Calculated properties

crystal & space group & system & functional & remark & dislocation core energy per unit length (core radius r$_c$ = b) [eV/Å] \\
\hline
Pt & Fm-3m & 1/2⟨110⟩ 60° dislocation, Burgers vector 1/2⟨110⟩, line along ⟨110⟩, glide plane (111), dipole array with cores 22 Å apart & DFT-PBEsol & not checked against measurements; includes a splitting whose width the cell sets & 0.112 \\